Simulation summary

| Compound | Space group | System | Functional | Result |
|---|---|---|---|---|
| Ta2NbC2N | P63/mmc | - | DFT-r2SCAN | E_f -0.85 eV per atom |
| Tb5YN4 | Cm | - | DFT-r2SCAN | crystallographic density D_x 8.44 g/cm^3; E_hull (compound itself excluded from the hull) 45 meV per atom; Fermi-level density of states 0.39 per eV per atom |
| rhombohedral Cr2Rh4Ga7 | R-3m | - | DFT-r2SCAN | magnetic moment per atom 0.00 μB per atom |
| tetragonal BaCu2O4 | I41/a | - | DFT-r2SCAN | crystallographic density D_x 5.87 g/cm^3; E_hull (compound itself excluded from the hull) 42 meV per atom; cohesive energy per atom 4.43 eV per atom |
| rhombohedral MgSb2Te4 | R-3m | - | vdW-DF-cx | crystallographic density D_x 6.05 g/cm^3; E_hull (compound itself excluded from the hull) 7 meV per atom |
| NiGa | P6/mmm | spin-orbit: if heavy | DFT-r2SCAN | phonon-limited resistivity along the most conductive direction at 300 K 2.88 μΩ-cm; electrical resistivity anisotropy ratio (max/min) 8.86; Ziman resistivity ρ_e-ph at T = 77 K (r²SCAN plus SOC correction, if any) 0.99 μΩ-cm; relative increase in electron-phonon resistivity with temperature at 300 K in r²SCAN (spin-orbit correction included, if any) 0.368 % per K; r2SCAN Drude scattering time τ of electrons at 300 K, including any SOC correction 22.1 fs; ħω_p (r2SCAN, incl. any SOC correction) 5.61 eV |
| trigonal Cu3Pd2Au4Te12 | P-31m | - | vdW-DF-cx | calculated VBM–CBM gap 0.00 eV |
| rhombohedral ZnGeTe2 | R3m | - | DFT-HSE06 | magnetic moment per atom 0.00 μB per atom |
| orthorhombic Li2GeSe3 | Pmmn | - | DFT-r2SCAN | magnetic moment per atom 0.00 μB per atom |
| rhombohedral Mg7Sn2Bi2 | R-3m | - | DFT-r2SCAN | average volume per atom 26.8 Å³ per atom |
| orthorhombic Cs4TlInSb4 | Pnma | - | r²SCAN+rVV10 | crystallographic density D_x 5.01 g/cm^3; E_hull (compound itself excluded from the hull) 14 meV per atom; cohesive energy per atom 2.45 eV per atom |
| rhombohedral GaAlF6 | R-3 | - | DFT-r2SCAN | low-frequency dielectric constant 5.4 |
| CaZnGaSi5As2 | P-3m1 | temperature: 300 | Boltzmann equation in r²SCAN | average κ_L at 300 K (BTE, r2SCAN) 12.49 W m-1 K-1; r2SCAN average phonon linewidth-to-frequency ratio at 300 K 1.0 %; off-diagonal share of the lattice thermal conductivity at 300 K from r2SCAN Boltzmann transport 5.93 % |
| Cd3Zn5Br16 | C2 | (121) surface | r²SCAN+rVV10 | surface energy 0.24 J m-2 |
| orthorhombic ZnIn5Sn2O12 | I212121 | - | DFT-r2SCAN | shear elastic modulus 60 GPa; modulus of elasticity 161 GPa |
| 2H-vanadium ditelluride | - | - | DFT-HSE06 | calculated E_g^dir 1.09 eV |